First-principles data

Q: What does r2SCAN meta-GGA give for rhombohedral Ca3Co(CN)3 (R-3c)?
A: The E_form is -0.63 eV/atom.

Q: What does r²SCAN+rVV10 give for orthorhombic LiH2SeI (Pmma)?
A: The static dielectric constant is 8.6.

Q: What does r2SCAN meta-GGA give for rhombohedral CuAu2Sn3Sb3 (R3m)?
A: The hyperbolic bandwidth is 0.00 eV, the C*ab is 0.00, the lightness L* is 91, the red–green coordinate a* is 0.00, the colour coordinate b* is 0.00 and the lowest plasma energy Ep over electric-field directions is 5.26 eV.

Task: estimate the r2SCAN meta-GGA result for PdZnAs (F-43m).
Answer: hyperbolic bandwidth 0.00 eV, C*ab 6, lightness L* 70, red–green coordinate a* 2, colour coordinate b* -6 and lowest plasma energy Ep over electric-field directions 6.44 eV

Task: estimate the a learned potential, on a structure that the potential relaxed and DFT didn't result for tetragonal magnesium metaborate (P4/mbm).
Answer: equilibrium volume V0 from ML force field relaxation only (no DFT relaxation) 11.56 Å³/atom, MLFF formation energy E_form of the MLFF-optimised structure without DFT re-optimisation -2.727 eV/atom and ML-potential decomposition energy (negative if stable, structure relaxed by the potential and not by DFT) 175 meV per atom

Q: What does r²SCAN+rVV10 give for tetragonal KSn2I5 (I4/mcm)?
A: The volume is 37.7 Å³/atom.

Task: estimate the HSE06 hybrid DFT result for monoclinic TlNbOCl4 (C2).
Answer: computed minimum direct band gap 2.97 eV

Q: What does r²SCAN+rVV10 give for Pd3Tl2Se2 (R-3m)?
A: The E_form is -0.40 eV/atom.